crystal	symmetry	functional	result
Ca3SeO6	R-3	r2SCAN meta-GGA	mean on-site force constant Φii of Ca 158 N/m; mean on-site force constant Φii of Se 621 N/m; mean on-site force constant Φii of O 205 N/m
4Ha-tantalum(IV) selenide	-	r²SCAN+rVV10	centroid of the Ta-projected phonon DOS 135 cm-1